Q: What does MS2 give for a neutral W-on-Ta antisite (6-fold site) in TaWS3Te [P1] (24-atom cell)?
A: The density of electronic states g(E) within roughly 0.4 eV on either side of the Fermi level is 0.369 states/eV per atom.

Task: estimate the GGA-PBEsol result for the (110) surface of Sr4SSe3 [P2/c] (11.0 Å film).
Answer: calculated VBM–CBM gap 2.34 eV

Task: estimate the GGA-PBEsol result for a (0001)-oriented film of V$_4$Mo intermetallic (about 9 Å thick ({111} on the underlying cubic axes), with Nb for the outermost V).
Answer: electron work function 3.35 eV

Task: estimate the r²SCAN result for V$_\text{Ge}$ (q = 0) in rhombohedral lanthanum nickel aluminum germanide (LaNiAl$_4$Ge$_2$) [R$\bar{3}$m, rhombohedral] (32-atom cell, from the pure elements).
Answer: formation energy 2.21 eV

Q: What does r²SCAN give for trigonal barium lead osmium oxide (BaPbOsO$_6$) [P312, trigonal]?
A: The unit-cell edge length a is 5.687 Å and the c is 5.452 Å.

Task: estimate the MACE-MPA-0+D3(BJ) (machine-learned potential) result for orthorhombic ordered Cd$_{0.2}$Zn$_{0.8}$S$_{0.6}$Te$_{0.4}$ [Imm2, orthorhombic].
Answer: lowest zone-center optical phonon frequency (negative if imaginary) 27.36 1/cm

Q: What does r²SCAN+SOC give for a (110)-oriented surface of tetragonal SrAg$_2$Al$_2$ intermetallic [P4/nmm, tetragonal] (8.8 Å film)?
A: The electron work function is 3.73 eV.

Task: estimate the AM05 result for monoclinic AlGe$_2$PbTi$_4$ [P2/m, monoclinic].
Answer: density of electronic states g(E) within roughly 0.4 eV on either side of the Fermi level 0.584 states/eV per atom

Q: What does mBEEF give for v$_\text{V}$ (q = 0) in tetragonal NbVAl$_2$ intermetallic [P4/mmm, tetragonal] (32-atom cell, from the pure elements) (remark: doubtful: it includes the strain energy of another functional's geometry)?
A: The formation energy is 1.37 eV.

Task: estimate the GGA-PBEsol result for the (001) surface of MnPd10 [C2/m] (11.8 Å film).
Answer: density of electronic states g(E) within roughly 0.2 eV on either side of the Fermi level 1.696 states/eV per atom, spin polarisation in the vicinity of the Fermi level 8.60 % and maximum local spin moment 3.810 μ_B

Q: What does optB88-vdW give for a (001)-oriented surface of orthorhombic palladium germanide (Pd$_2$Ge$_3$) [Pnma, orthorhombic] (6.3 Å film)?
A: The density of electronic states g(E) within roughly 0.2 eV on either side of the Fermi level is 0.479 states/eV per atom.

Task: estimate the optB88-vdW result for a (100)-oriented surface of tetragonal ZrNbGa intermetallic [P4/nmm, tetragonal] (5.7 Å film) (remark: doubtful: it includes the strain energy of another functional's geometry).
Answer: specific surface energy 2.23 J m-2